Simulation summary

crystal, symmetry, method, "E_mix (ref. P2S3 and P2Se3, both P21/c) [meV atom⁻¹]"
monoclinic P4Se3S3, P2_1, HSE06+D3, 3.266